{"formula": "In-Ga-Zn oxide (amorphous, 1:1:4 metal atomic ratio)", "case": "In atom (bonded to 4 O; 3.63 Å from the defect) at an O vacancy (charge +2; the missing O was bonded to 1 In, 1 Ga and 2 Zn; nearest metals Zn at 2.6 Å, In at 2.6 Å, Ga at 2.7 Å, Zn at 2.8 Å and Ga at 3.2 Å)", "xc": "LAK on r²SCAN geometries", "remark": "such values missed their lab check, which had only other elements; a learned potential made the glass", "quadrupole coupling C_Q of ¹¹⁵In [MHz]": 232}
{"formula": "amorphous In-Ga-Zn oxide (In:Ga:Zn = 3:1:1)", "case": "In atom (bonded to 5 O; 3.98 Å from the defect) at interstitial H (charge -1; as H on metal; nearest metals Zn at 1.6 Å, In at 2.0 Å, In at 2.7 Å, Ga at 3.1 Å and In at 3.4 Å)", "xc": "LAK on r²SCAN geometries", "remark": "such values missed their lab check, which had only other elements; a learned potential made the glass; usually not the lowest form at this charge", "quadrupole coupling C_Q of ¹¹⁵In [MHz]": 314}
{"formula": "In-Ga-Zn oxide (amorphous, 5:1:3 metal atomic ratio)", "case": "In atom (bonded to 6 O at 2.14 to 2.25 Å), undefected host, quenched structure no. 6", "xc": "DFT (r2SCAN)", "remark": "such values missed their lab check, which had only other elements; a learned potential made the glass", "quadrupole coupling C_Q of ¹¹⁵In [MHz]": 168, "field-gradient asymmetry η": 0.63}
{"formula": "amorphous oxide of In and Zn in the atomic ratio 1:3", "case": "In atom (with a share of the trapped electrons; neighbours O at 2.19, 2.23, 2.28, 2.35 and 2.39 Å; nearest metal Zn at 2.67 Å; 1.93 Å from the defect) at an O vacancy holding one H (charge -1; as H on metal; the missing O was bonded to 2 In and 2 Zn; nearest metals Zn at 1.9 Å, In at 1.9 Å, Zn at 2.1 Å, In at 2.4 Å and Zn at 2.7 Å)", "xc": "LAK on r²SCAN geometries", "remark": "such values missed their lab check, which had only other elements; a learned potential made the glass; it may ionize in a larger cell; metals trap two of the electrons, and in HSE06 such forms are almost never as stable as charge +1", "quadrupole coupling C_Q of ¹¹⁵In [MHz]": -285, "field-gradient asymmetry η": 0.56}
{"formula": "amorphous oxide of In and Ga in the atomic ratio 3:1", "case": "In atom (bonded to 6 O; 2.92 Å from the defect) at interstitial H (charge -1; as H on metal; nearest metals In at 1.8 Å, Ga at 2.1 Å, In at 2.7 Å, In at 2.9 Å and In at 3.3 Å)", "xc": "HSE06 on r²SCAN geometries", "remark": "such values missed their lab check, which had only other elements; a learned potential made the glass; usually not the lowest form at this charge; the sign means little, as η is near 1", "quadrupole coupling C_Q of ¹¹⁵In [MHz]": -177}
{"formula": "amorphous In-Ga oxide (In:Ga = 1:1)", "case": "In atom (bonded to 6 O at 2.03 to 2.29 Å), defect-free, quenched sample 8", "xc": "DFT (r2SCAN)", "remark": "such values missed their lab check, which had only other elements; a learned potential made the glass", "quadrupole coupling C_Q of ¹¹⁵In [MHz]": -228, "field-gradient asymmetry η": 0.62}
{"formula": "amorphous oxide of In and Ga in the atomic ratio 1:2", "case": "In atom (bonded to 6 O at 2.14 to 2.42 Å), undefected host, quenched structure no. 8", "xc": "HSE06 on r²SCAN geometries", "remark": "such values missed their lab check, which had only other elements; a learned potential made the glass; the sign means little, as η is near 1", "quadrupole coupling C_Q of ¹¹⁵In [MHz]": -178}
{"formula": "amorphous In-Ga-Zn oxide (In:Ga:Zn = 2:3:1)", "case": "In atom (bonded to 5 O; 3.33 Å from the defect) at an O vacancy holding one H (charge -1; as H on metal; the missing O was bonded to 2 In and 2 Ga; nearest metals Ga at 1.8 Å, In at 2.4 Å, Ga at 2.5 Å, In at 3.1 Å and In at 3.3 Å)", "xc": "DFT (r2SCAN)", "remark": "such values missed their lab check, which had only other elements; a learned potential made the glass; it may ionize in a larger cell; metals trap two of the electrons, and in HSE06 such forms are almost never as stable as charge +1", "quadrupole coupling C_Q of ¹¹⁵In [MHz]": -260, "field-gradient asymmetry η": 0.76}
{"formula": "In-Ga-Zn oxide (amorphous, 4:2:3 metal atomic ratio)", "case": "In atom (bonded to 6 O; 3.79 Å from the defect) at an O vacancy holding one H (charge -1; as H on metal; the missing O was bonded to 1 In, 1 Ga and 2 Zn; nearest metals Zn at 1.6 Å, Ga at 1.7 Å, Zn at 2.0 Å, In at 2.6 Å and Zn at 3.2 Å)", "xc": "LAK on r²SCAN geometries", "remark": "such values missed their lab check, which had only other elements; a learned potential made the glass; it may ionize in a larger cell; metals trap two of the electrons, and in HSE06 such forms are almost never as stable as charge +1", "quadrupole coupling C_Q of ¹¹⁵In [MHz]": -188}
{"formula": "amorphous In-Zn oxide (In:Zn = 1:2)", "case": "In atom (bonded to 6 O at 2.10 to 2.51 Å), defect-free, quenched sample 6", "xc": "DFT (r2SCAN)", "remark": "such values missed their lab check, which had only other elements; a learned potential made the glass; the sign means little, as η is near 1", "quadrupole coupling C_Q of ¹¹⁵In [MHz]": -236, "field-gradient asymmetry η": 0.97}
{"formula": "In-Ga-Zn oxide (amorphous, 1:3:6 metal atomic ratio)", "case": "In atom (bonded to 5 O; 3.86 Å from the defect) at interstitial H (charge +1; as a hydroxyl; nearest metals Zn at 2.4 Å, Zn at 2.4 Å, Zn at 2.6 Å, Ga at 2.8 Å and Zn at 2.8 Å)", "xc": "DFT (r2SCAN)", "remark": "such values missed their lab check, which had only other elements; a learned potential made the glass; includes a lasting rearrangement of the glass", "quadrupole coupling C_Q of ¹¹⁵In [MHz]": 317, "field-gradient asymmetry η": 0.35}
{"formula": "amorphous oxide of In and Zn in the atomic ratio 2:1", "case": "In atom (bonded to 5 O; 2.43 Å from the defect) at an O vacancy (charge +2; the missing O was bonded to 3 In and 1 Zn; nearest metals Zn at 2.1 Å, In at 2.4 Å, In at 2.5 Å, In at 3.0 Å and Zn at 3.7 Å)", "xc": "DFT (r2SCAN)", "remark": "such values missed their lab check, which had only other elements; a learned potential made the glass; includes a lasting rearrangement of the glass", "quadrupole coupling C_Q of ¹¹⁵In [MHz]": 298, "field-gradient asymmetry η": 0.44}
{"formula": "In2O3 in the amorphous phase", "case": "In atom (bonded to 5 O; 2.56 Å from the defect) at interstitial H (charge -1; as a hydroxyl; nearest metals In at 2.6 Å, In at 2.7 Å, In at 2.7 Å, In at 2.9 Å and In at 3.5 Å)", "xc": "HSE06 on r²SCAN geometries", "remark": "such values missed their lab check, which had only other elements; a learned potential made the glass; it may ionize in a larger cell; metals trap two of the electrons, and in HSE06 such forms are almost never as stable as charge +1; includes a lasting rearrangement of the glass", "quadrupole coupling C_Q of ¹¹⁵In [MHz]": 384}
{"formula": "In-Ga-Zn oxide (amorphous, 1:1:2 metal atomic ratio)", "case": "In atom (bonded to 6 O; 3.72 Å from the defect) at an O vacancy holding one H (charge -1; as H on metal; the missing O was bonded to 1 In and 3 Zn; nearest metals Zn at 1.7 Å, In at 1.8 Å, Zn at 2.2 Å, Zn at 2.5 Å and Zn at 3.5 Å)", "xc": "DFT (r2SCAN)", "remark": "such values missed their lab check, which had only other elements; a learned potential made the glass; it may ionize in a larger cell; metals trap two of the electrons, and in HSE06 such forms are almost never as stable as charge +1", "quadrupole coupling C_Q of ¹¹⁵In [MHz]": -328, "field-gradient asymmetry η": 0.84}
{"formula": "In-Ga-Zn oxide (amorphous, 2:1:1 metal atomic ratio)", "case": "In atom (bonded to 5 O and 1 H; to 6 O without the defect; 2.26 Å from the defect) at an O vacancy with one H 2.1 Å away (charge -1; as H on metal; the missing O was bonded to 2 Ga and 1 Zn; the metals nearest to the vacant site are Ga at 1.6 Å, Zn at 1.9 Å, Ga at 1.9 Å, Ga at 2.7 Å and Zn at 3.4 Å)", "xc": "HSE06 on r²SCAN geometries", "remark": "such values missed their lab check, which had only other elements; a learned potential made the glass; it may ionize in a larger cell; metals trap two of the electrons, and in HSE06 such forms are almost never as stable as charge +1", "quadrupole coupling C_Q of ¹¹⁵In [MHz]": 252}
{"formula": "In-Ga-Zn oxide (amorphous, 1:2:1 metal atomic ratio)", "case": "In atom (bonded to 6 O at 2.10 to 2.41 Å), undefected host, quenched structure no. 5", "xc": "DFT (r2SCAN)", "remark": "such values missed their lab check, which had only other elements; a learned potential made the glass", "quadrupole coupling C_Q of ¹¹⁵In [MHz]": -235, "field-gradient asymmetry η": 0.09}
{"formula": "amorphous In-Zn oxide (In:Zn = 5:1)", "case": "In atom (neighbours O at 2.09, 2.13, 2.18, 2.18 and 2.18 Å; H at 1.87 Å; nearest metal In at 3.13 Å; 1.87 Å from the defect) at an O vacancy with one H 3.7 Å away (charge -1; as H on metal; the missing O was bonded to 3 In; the metals nearest to the vacant site are In at 1.9 Å, In at 2.0 Å, In at 2.4 Å, In at 2.7 Å and Zn at 4.0 Å)", "xc": "LAK on r²SCAN geometries", "remark": "such values missed their lab check, which had only other elements; a learned potential made the glass; the structure isn't a minimum in HSE06; it may ionize in a larger cell; metals trap two of the electrons, and in HSE06 such forms are almost never as stable as charge +1", "quadrupole coupling C_Q of ¹¹⁵In [MHz]": 152, "field-gradient asymmetry η": 0.77}
{"formula": "In-Ga-Zn oxide (amorphous, 4:1:1 metal atomic ratio)", "case": "In atom (bonded to 6 O; 3.82 Å from the defect) at an O vacancy holding one H (charge -1; as H on metal; the missing O was bonded to 4 In; nearest metals In at 1.6 Å, In at 2.0 Å, In at 2.3 Å, In at 2.7 Å and In at 3.8 Å)", "xc": "DFT (r2SCAN)", "remark": "such values missed their lab check, which had only other elements; a learned potential made the glass; it may ionize in a larger cell; metals trap two of the electrons, and in HSE06 such forms are almost never as stable as charge +1; the sign means little, as η is near 1", "quadrupole coupling C_Q of ¹¹⁵In [MHz]": 192, "field-gradient asymmetry η": 0.91}
{"formula": "a-InGaZnO4 cooled at a rate of 3 × 10¹² K/s", "case": "In atom (bonded to 6 O; to 5 O without the defect; 2.72 Å from the defect) at interstitial H (charge -1; as a hydroxyl; nearest metals Zn at 2.5 Å, In at 2.6 Å, In at 2.7 Å, In at 2.7 Å and In at 2.7 Å)", "xc": "DFT (r2SCAN)", "remark": "such values missed their lab check, which had only other elements; a learned potential made the glass; metals trap two of the electrons, and in HSE06 such forms are almost never as stable as charge +1; includes a lasting rearrangement of the glass", "quadrupole coupling C_Q of ¹¹⁵In [MHz]": 181, "field-gradient asymmetry η": 0.82}
{"formula": "amorphous oxide of In and Ga in the atomic ratio 2:1", "case": "In atom (bonded to 6 O and 1 H; to 6 O without the defect; 2.27 Å from the defect) at interstitial H (charge -1; as H on metal; nearest metals In at 1.8 Å, In at 2.3 Å, Ga at 2.5 Å, In at 3.2 Å and Ga at 3.5 Å)", "xc": "HSE06 on r²SCAN geometries", "remark": "such values missed their lab check, which had only other elements; a learned potential made the glass; usually not the lowest form at this charge", "quadrupole coupling C_Q of ¹¹⁵In [MHz]": 211}
{"formula": "In-Ga-Zn oxide (amorphous, 3:2:1 metal atomic ratio)", "case": "In atom (bonded to 5 O; to 6 O without the defect; 2.42 Å from the defect) at an O vacancy (charge 0; the missing O was bonded to 1 In, 1 Ga and 2 Zn; nearest metals Ga at 1.7 Å, Zn at 2.0 Å, In at 2.4 Å, Zn at 2.5 Å and Ga at 3.2 Å)", "xc": "HSE06 on r²SCAN geometries", "remark": "such values missed their lab check, which had only other elements; a learned potential made the glass", "quadrupole coupling C_Q of ¹¹⁵In [MHz]": -160}
{"formula": "In-Ga-Zn oxide (amorphous, 2:1:2 metal atomic ratio)", "case": "In atom (bonded to 4 O; to 5 O without the defect; 2.60 Å from the defect) at an O vacancy (charge +2; the missing O was bonded to 2 In, 1 Ga and 1 Zn; nearest metals Zn at 2.0 Å, Ga at 2.5 Å, In at 2.6 Å, In at 2.7 Å and Ga at 2.8 Å)", "xc": "DFT (r2SCAN)", "remark": "such values missed their lab check, which had only other elements; a learned potential made the glass", "quadrupole coupling C_Q of ¹¹⁵In [MHz]": 215, "field-gradient asymmetry η": 0.55}
{"formula": "In-Ga-Zn oxide (amorphous, 10:1:1 metal atomic ratio)", "case": "In atom (bonded to 4 O and 1 H; to 4 O without the defect; 2.24 Å from the defect) at an O vacancy holding one H (charge -1; as H on metal; the missing O was bonded to 3 In; nearest metals In at 1.8 Å, In at 2.2 Å, In at 2.2 Å, In at 2.9 Å and In at 3.6 Å)", "xc": "LAK on r²SCAN geometries", "remark": "such values missed their lab check, which had only other elements; a learned potential made the glass; it may ionize in a larger cell; metals trap two of the electrons, and in HSE06 such forms are almost never as stable as charge +1", "quadrupole coupling C_Q of ¹¹⁵In [MHz]": 228}
{"formula": "In-Ga-Zn oxide (amorphous, 2:1:3 metal atomic ratio)", "case": "In atom (bonded to 6 O at 2.12 to 2.29 Å), undefected host, quenched structure no. 4", "xc": "HSE06 on r²SCAN geometries", "remark": "such values missed their lab check, which had only other elements; a learned potential made the glass", "quadrupole coupling C_Q of ¹¹⁵In [MHz]": -152}
{"formula": "In-Ga-Zn oxide (amorphous, 1:4:1 metal atomic ratio)", "case": "In atom (bonded to 6 O; 3.40 Å from the defect) at interstitial H (charge +1; as a hydroxyl; nearest metals Ga at 2.4 Å, Zn at 2.5 Å, Ga at 3.1 Å, Ga at 3.2 Å and Ga at 3.3 Å)", "xc": "HSE06 on r²SCAN geometries", "remark": "such values missed their lab check, which had only other elements; a learned potential made the glass; includes a lasting rearrangement of the glass", "quadrupole coupling C_Q of ¹¹⁵In [MHz]": -214}
{"formula": "In-Ga-Zn oxide (amorphous, 5:1:6 metal atomic ratio)", "case": "In atom (bonded to 5 O at 2.09 to 2.18 Å), undefected host, quenched structure no. 5", "xc": "HSE06 on r²SCAN geometries", "remark": "such values missed their lab check, which had only other elements; a learned potential made the glass", "quadrupole coupling C_Q of ¹¹⁵In [MHz]": 193}